Calculated properties

With r2SCAN, we obtain for Zn$_2$PdAg (P4/mmm, #123) (remark: doubtful) an average band velocity magnitude at E$_F$ of 10.09 10⁵ m/s.
Calculations on SiO2 (R32) (at 10 GPa) with HSE06 yield a calculated VBM–CBM gap of 7.41 eV. In experiments on SiO2 (phase not stated) at ambient pressure, the band gap is 9.0 eV (indirect).
With MACE-MPA-0 (machine-learned potential), we obtain for BaAuZn2 (R-3m) a G$_{Hill}$ of 16.13 GPa, a VRH Young's modulus of 42.58 GPa, an elastic stiffness c11 of 86.14 GPa, an elastic stiffness c12 of 42.04 GPa, an elastic stiffness c13 of 16.26 GPa and an elastic stiffness c33 of 53.40 GPa.
Calculations on CsBrF$_2$ (Pnnm, #58) with PET-MAD-S 1.6 (machine-learned potential) yield a compression modulus of 11 GPa.